According to r2SCAN with spin–orbit coupling, C₂₉H₃₅NO₆ (P1, no. 1) has a valence spin splitting of 0.00 meV and a conduction spin splitting of 0.00 meV.
At the r2SCAN with spin–orbit coupling level, C₁₈H₁₄O₄ (P1̄, no. 2) shows a valence spin splitting of 0.00 meV, a valence spin splitting coefficient α of 0.00 eV Å, a conduction spin splitting of 0.00 meV and a conduction spin splitting coefficient α of 0.00 eV Å.
According to r2SCAN with spin–orbit coupling, Tl₂PaTaO₆ (Fm3̄m, no. 225) has a valence spin splitting of 0.00 meV, a valence spin splitting coefficient α of 0.00 eV Å, a conduction spin splitting of 0.00 meV and a conduction spin splitting coefficient α of 0.00 eV Å.
According to r2SCAN with spin–orbit coupling, Ba8Ga10O5(BO3)12 (P-1) has a valence spin splitting of 0.00 meV, a valence spin splitting coefficient α of 0.00 eV Å, a conduction spin splitting of 0.00 meV and a conduction spin splitting coefficient α of 0.00 eV Å.
According to r2SCAN with spin–orbit coupling, olivine-type calcium thiosilicate has a valence spin splitting of 0.00 meV, a valence spin splitting coefficient α of 0.00 eV Å, a conduction spin splitting of 0.00 meV and a conduction spin splitting coefficient α of 0.00 eV Å.
At the r2SCAN with spin–orbit coupling level, C₁₅H₁₆AlN₃O (P1̄, no. 2) shows a valence spin splitting of 0.00 meV, a valence spin splitting coefficient α of 0.00 eV Å, a conduction spin splitting of 0.00 meV and a conduction spin splitting coefficient α of 0.00 eV Å.
According to r2SCAN with spin–orbit coupling, Rb₂Zn₂TeO₆ (C2/m, no. 12) has a valence spin splitting of 0.00 meV, a valence spin splitting coefficient α of 0.00 eV Å, a conduction spin splitting of 0.00 meV and a conduction spin splitting coefficient α of 0.00 eV Å.
According to r2SCAN with spin–orbit coupling, BaLaCuO₃ (Cmcm, no. 63) has a valence spin splitting of 0.00 meV, a valence spin splitting coefficient α of 0.00 eV Å, a conduction spin splitting of 0.00 meV and a conduction spin splitting coefficient α of 0.00 eV Å.
According to r2SCAN with spin–orbit coupling, K₂CdSiO₄ (Pca2₁, no. 29) has a valence spin splitting of 0.00 meV and a conduction spin splitting of 0.00 meV.
At the r2SCAN with spin–orbit coupling level, K₃Ge(OH)S₃·H₂O (P1̄, no. 2) shows a valence spin splitting of 0.00 meV, a valence spin splitting coefficient α of 0.00 eV Å, a conduction spin splitting of 0.00 meV and a conduction spin splitting coefficient α of 0.00 eV Å.
At the r2SCAN with spin–orbit coupling level, MgCd₂Br₆ (C2/m, no. 12) shows a valence spin splitting of 0.00 meV, a valence spin splitting coefficient α of 0.00 eV Å, a conduction spin splitting of 0.00 meV and a conduction spin splitting coefficient α of 0.00 eV Å.
At the r2SCAN with spin–orbit coupling level, YAg₃Te₃ (R3̄, no. 148) shows a valence spin splitting of 0.00 meV, a valence spin splitting coefficient α of 0.00 eV Å, a conduction spin splitting of 0.00 meV and a conduction spin splitting coefficient α of 0.00 eV Å.